InAl3As4 (P-43m), Be on Al's site, an ordered alloy by HSE -> nearest-neighbour distance dNN of Be (neighbour: As), charge -1 2.32 Å, magnitude of the Be displacement from its lattice site for defect charge -1 0.00 Å